Compound, Case, Method, Remark, Result
gaseous IrO(acac), acac: acetylacetonate, ωB97M-V//ωB97X-D3(BJ), "the singlet is spin-contaminated, so the true gap may be twice this; strong spin-orbit coupling is left out", energy of the singlet relative to the triplet 3.5 kJ/mol
gaseous Ni(NH2NH)Cl, -, PBE0-D3(BJ)//ωB97X-D3(BJ), a ground state's spin is unsure, energy of the singlet relative to the triplet 7.5 kJ/mol
gaseous Ru(SiH3)Cl3, -, ωB97M-V//ωB97X-D3(BJ), "a species has a lower, rearranged form", energy of the singlet relative to the triplet 10.1 kJ/mol
gaseous IrBr3, -, ωB97M(2)//PBE0-D3(BJ), a ground state's spin is unsure, energy of the singlet relative to the triplet 8.2 kJ/mol; energy of the quintet relative to the triplet 39.5 kJ/mol
gaseous Ni(tmeda)(CH3O)Cl, tmeda: tetramethylethylenediamine, r2SCAN-D4//ωB97X-D3(BJ), -, energy of the singlet relative to the triplet 18.6 kJ/mol
gaseous MoClI3, -, r2SCAN-D4//ωB97X-D3(BJ), "the singlet is spin-contaminated, so the true gap may be twice this", energy of the singlet relative to the triplet 40.0 kJ/mol
gaseous Mo(NH2NH)Cl3, -, PW6B95-D3(BJ)//ωB97X-D3(BJ), "the singlet is spin-contaminated, so the true gap may be twice this", energy of the singlet relative to the triplet 30.9 kJ/mol
gaseous Ni(SiH3)Cp, -, PBE0-D3(BJ)//ωB97X-D3(BJ), "the singlet is spin-contaminated, so the true gap may be twice this", energy of the singlet relative to the triplet 35.3 kJ/mol
gaseous Fe(CO)4, -, r2SCAN-D4//PBE0-D3(BJ), a ground state's spin is unsure, energy of the singlet relative to the triplet 29.1 kJ/mol
gaseous Mo(SiH3O)2Br2, -, ωB97M-V//ωB97X-D3(BJ), "the singlet is spin-contaminated, so the true gap may be twice this", energy of the singlet relative to the triplet 32.2 kJ/mol
gaseous MoCl3I, -, ωB97M-V//ωB97X-D3(BJ), "the singlet is spin-contaminated, so the true gap may be twice this", energy of the singlet relative to the triplet 33.8 kJ/mol
gaseous Mo(HCOO)(OH)I2, -, PW6B95-D3(BJ)//ωB97X-D3(BJ), "the singlet is spin-contaminated, so the true gap may be twice this", energy of the singlet relative to the triplet 31.8 kJ/mol
gaseous NiO(CO)3, -, r2SCAN-D4//ωB97X-D3(BJ), "the singlet is spin-contaminated, so the true gap may be twice this; a species has a lower, rearranged form", energy of the singlet relative to the triplet 53.4 kJ/mol
gaseous RhOCl(CO)2, -, PBE0-D3(BJ)//ωB97X-D3(BJ), "the singlet is spin-contaminated, so the true gap may be twice this", energy of the singlet relative to the triplet 27.6 kJ/mol
gaseous CuH(CH3)Cl, -, ωB97M-V//ωB97X-D3(BJ), "the singlet is spin-contaminated, so the true gap may be twice this; a species has a lower, rearranged form", energy of the singlet relative to the triplet 12.4 kJ/mol
gaseous MoCl4, -, r2SCAN-D4//ωB97X-D3(BJ), "the singlet is spin-contaminated, so the true gap may be twice this", energy of the singlet relative to the triplet 42.2 kJ/mol